Simulation summary

When Hg2InSe in #12 is calculated with r2SCAN+rVV10, the imaginary part of the interband dielectric function at 3 eV is 15 and the imaginary part of the interband dielectric function at 5 eV is 5.5.